We ran r2SCAN on ScTiCo6 (Fm-3m) and found that its bulk modulus is 167 GPa. When Hf2Sn4Nb2O13 (P1) is calculated with r2SCAN, the bulk modulus is 97 GPa.